BeHfSi (P6_3/mmc, No. 194) was studied in GGA-PBEsol, where its lowest zone-centre optic mode frequency (negative when imaginary) equals 131.1 1/cm. Within MACE-MPA-0+D3(BJ) (machine-learned potential), GeSiO4 (Cmmm, No. 65) is found to have a lowest zone-centre optic mode frequency (negative when imaginary) of 187.1 1/cm. Within Stillinger-Weber (force field), Cd4SSeTe2 (Pm, No. 6) (at a pressure of 1 GPa) is found to have a lowest zone-centre optic mode frequency (negative when imaginary) of 56.46 1/cm. CuPSe2 (R3m, No. 160) was studied in SevenNet-0 (machine-learned potential), where its lowest zone-centre optic mode frequency (negative when imaginary) equals 36.08 1/cm.